With r2SCAN+rVV10, we obtain for Ni3Ga2Sb4 (I4/mmm) a ΔEf of 0.15 eV atom⁻¹.
With r2SCAN+rVV10, we obtain for InGeSb (P63mc) a ΔEf of 0.10 eV atom⁻¹.
Calculations on Pt2P (P21) (spin-restricted) with DFT-r2SCAN yield a ΔEf of -0.40 eV atom⁻¹.
With DFT-HSE06, we obtain for KLaTc2O6 (Cmmm) a ΔEf of -2.19 eV atom⁻¹.
With DFT-r2SCAN, we obtain for Ta2ON2 (Pca21) a ΔEf of -1.79 eV atom⁻¹.
Calculations on Ba3La2Sb4 (C2221) with DFT-r2SCAN yield a ΔEf of -1.39 eV atom⁻¹.
With DFT-r2SCAN, we obtain for WReC2 (P-6m2) a ΔEf of 0.00 eV atom⁻¹.
Calculations on Ge2V3S6 (R-3) with DFT-r2SCAN yield a ΔEf of -0.89 eV atom⁻¹.
With DFT-r2SCAN, we obtain for Ba3Zn3N4 (C2/m) a ΔEf of -0.40 eV atom⁻¹.
Calculations on Sr2Y2CP2 (I4/mmm) with DFT-r2SCAN yield a ΔEf of -1.08 eV atom⁻¹.
With r2SCAN+rVV10, we obtain for Ru2Ag3As5 (Cm) a ΔEf of -0.22 eV atom⁻¹.
With DFT-r2SCAN, we obtain for Mg2Nb3VN6 (P63/mcm) a ΔEf of -1.31 eV atom⁻¹.